## a 2-atom Bi cluster on Si(111), with one CH3 on each top Si atom, lowest heaped or upright form
r2SCAN+rVV10 results
shortest Bi-Bi distance within the cluster: 2.66 Å
shortest distance to a surface H atom: 3.33 Å
net Bader charge on the cluster: 0.02 e
net Hirshfeld spin moment on the cluster: 0.0 μB
adhesion energy against the free cluster frozen in this shape (positive if bound): 0.19 eV

## adsorbate-free GaN(10-10), band of the antisymmetric N-C stretch of CH3 bonded to N (mixed with the rock of CH3 bonded to N; the higher in wavenumber of 2 such; 2 modes per cell) at the reacting site after the step Hf(NMe2)4 → Hf(NMe2)3* + NMe2*, 1.0 nm² cell
r2SCAN+rVV10 results
remark: the product may have lower forms
harmonic wavenumber of the band's lowest mode: 1138 cm-1
harmonic wavenumber of the band's highest mode: 1149 cm-1